DFT results

- MnW2B2 (P4/mbm), (100) facet: r²SCAN E_vac − EF 4.33 eV
- MnAlO3 (Pnma): r²SCAN bulk modulus B 214 GPa
- Sn3InMgCs3 (P21/m): r²SCAN calculated electronic band gap 0.61 eV
- CoHfO3 (Pnma): r2SCAN+U bulk modulus B 186 GPa